With r2SCAN+rVV10, we obtain for antipolar ZrO2 (orthorhombic, Pbca, No. 61) with cation-site occupancies of 3.12% Al and 3.12% Y and a compensating O-site vacancy fraction of 1.56% (stress-free, one quasi-random Zr30AlYO63 cell) a V/N_cation of 33.66 Å³.